rVV10 gives a freestanding sheet of HfSnS<sub>4</sub> (Pmc2<sub>1</sub>) (3 layers thick) an energy of cleavage of 0.4 J/m^2. r2SCAN+rVV10+SOC gives Bi<sub>2</sub>SbGaTe<sub>6</sub> (Pm) an electronic density of states near the Fermi level (within about 0.2 eV) of 0.075 states/eV per atom. HSEsol predicts that the (110) Nb<sub>2</sub>Au<sub>3</sub> surface (I4/mmm) (film 8.1 angstroms in thickness) has an electronic density of states near the Fermi level (within about 0.2 eV) of 0.671 states/eV per atom. DFT-r2SCAN gives the (110) MoMnIrSi surface (F-43m) (film 4.2 angstroms in thickness) (remark: doubtful) a surface energy of 2.1 J/m^2. PBEsol+DMFT gives Co4Fe4PdPt3Ni4 (C2/m) a highest long-lived on-site d-electron moment in the paramagnetic (PM) phase of 2.486 μ_B and a largest instantaneous d-shell magnetic moment of 2.733 μ_B. DFT-HSE06 predicts that the (110) Fe<sub>2</sub>CoAl surface (F-43m) (film 8.0 angstroms in thickness) has a computed E<sub>g</sub> of 0.0 eV. r2SCAN+D3(BJ) predicts that a sheet of TiMoSe4 (C2/m) (2 layers) has an electronic density of states near the Fermi level (within about 0.2 eV) of 0.548 states/eV per atom. OFR2 gives In<sub>6</sub>CPN (P-1) an electronic density of states near the Fermi level (within about 0.4 eV) of 0.240 states/eV per atom. optB88-vdW predicts that the (10-10) Y<sub>3</sub>Sb<sub>2</sub>S surface (P-3m1) (film 14.4 angstroms in thickness) has a workfunction of 3.2 eV. PET-OMat-S (machine-learned potential) predicts that the (010) surface of BaAg2VS4 (I222) (10.5 Å film) has a surface energy of 0.2 J/m^2. r2SCAN+D3(BJ)-ATM gives Au<sub>4</sub>InSn<sub>2</sub>Sb (Pmm2) a mean atomic volume of 22 Å³/atom. DFT-HSE06 gives CaH4O2Cl2 (C2/m) a lowest photon energy hν with α ≥ 10 μm⁻¹ of 7.577 eV, a power reflection coefficient at 589 nm of 4.643 %, an index of refraction at 589 nm of 1.549, a k (589 nm) of 0.000, an index of refraction at 193 nm of 1.766 and a k (193 nm) of 0.000. DFT (LDA) gives the (11-20) CoPtNi<sub>3</sub> surface (R3m) (film 7.7 angstroms in thickness) a workfunction of 4.7 eV. DFT-PBEsol gives the (010) Hf<sub>2</sub>NiP surface (P2<sub>1</sub>/m) (film 5.3 angstroms in thickness) a workfunction of 3.7 eV. SG4 predicts that the (111) La<sub>6</sub>NiSn<sub>2</sub> surface (Fm-3m) (film 5.9 angstroms in thickness) has an electronic density of states near the Fermi level (within about 0.2 eV) of 1.518 states/eV per atom. vdW-DF2 gives the (100) AgCu<sub>4</sub>Al<sub>2</sub> surface (I4/mmm) (film 7.5 angstroms in thickness) a computed E<sub>g</sub> of 0.0 eV. DFT-HSE06 gives the (010) In<sub>4</sub>AlN<sub>5</sub> surface (Cm) (film 5.1 angstroms in thickness) an E<sub>vac</sub> − E<sub>VBM</sub> of 5.6 eV. DFT-r2SCAN predicts that Zr<sub>5</sub>S<sub>2</sub> (C2/c) has a minimum atomic pair distance r<sub>min</sub> of 2.555 Å. SOGGA gives a slab model of the (110) surface of Rb<sub>2</sub>MnCu<sub>2</sub>Te<sub>4</sub> (~8 Å thick, indexed on the ordered crystal's axes, outermost Te replaced by Se) a workfunction of 4.0 eV. MACE-MPA-0 (machine-learned potential) gives SrMg6In2 (P4/mmm) a mean atomic volume of 26 Å³/atom. DFT-PBEsol gives Hg<sub>2</sub>Ge<sub>2</sub>P<sub>3</sub>As (C2) an E<sub>form</sub> of 0.0 eV per atom. DFT-r2SCAN predicts that the (101) surface of PdSe (P42/mmc) (6.3 Å film) has a mean NN distance of 2.382 Å, a height difference between the highest and lowest nuclei in the film of 4.524 Å and a minimum atomic pair distance r<sub>min</sub> of 2.350 Å. PET-OMAD-S (machine-learned potential) predicts that SrMgAu<sub>2</sub>Zn<sub>2</sub> (P-3m1) has a C<sub>44</sub> of 21.94 GPa, a Poisson's ratio (Voigt–Reuss–Hill average) of 0.312, a v<sub>L</sub> (polycrystal) of 3.392 km s⁻¹, a transverse elastic wave velocity in the polycrystal of 1.774 km s⁻¹ and an elastic-constant Debye temperature T<sub>D</sub> of 215.9 K. DFT (LDA) predicts that a neutral Se vacancy defect (VSe) in CaYSeS (R3m) (28-atom supercell, elemental reference states) (remark: doubtful: it includes the strain energy of another functional's geometry) has a formation energy E<sub>f</sub> of 4.7 eV. vdW-DF-cx gives the (001) TiPt<sub>4</sub> surface (Imma) (film 14.0 angstroms in thickness) a workfunction of 4.7 eV. DFT-r2SCAN gives the (010) Sc<sub>2</sub>Ag<sub>2</sub>SnS<sub>6</sub> surface (C2/m) (film 11.2 angstroms in thickness) a surface energy of 0.8 J/m^2. HSE06+D3 gives a sheet of VPt3S4Se4 (Pm) (2 layers) a largest atomic spin magnetic moment of 1.281 μ_B. WC gives an Al atom occupying a Tl lattice site (AlTl) (site 1 of 2) in TlInBr<sub>3</sub> (R3) (1-in-6 replacement) a computed widest band gap in the vicinity of the Fermi level of 1.270 eV and a computed E<sub>LUMO</sub> − E<sub>HOMO</sub> of 1.270 eV. DFT-r2SCAN gives Mg<sub>3</sub>TiCoRh<sub>3</sub> (I2<sub>1</sub>2<sub>1</sub>2<sub>1</sub>) a mean separation ⟨d⟩ between cobalt and its 14 closest neighbors of 2.812 Å. DFT-HSE06 predicts that the (001) surface of AuSn2 (C2/c) (4.3 Å film) has an electronic density of states near the Fermi level (within about 0.2 eV) of 0.363 states/eV per atom. DFT (LDA) predicts that CsKSiF<sub>6</sub> (F-43m) has an E<sub>form</sub> of -3.4 eV per atom. DFT-HSE06 predicts that the (100) Zr<sub>2</sub>Ni<sub>2</sub>Sn surface (P4<sub>2</sub>/mnm) (film 10.5 angstroms in thickness) (remark: doubtful: it includes the strain energy of another functional's geometry) has a surface energy of 2.0 J/m^2.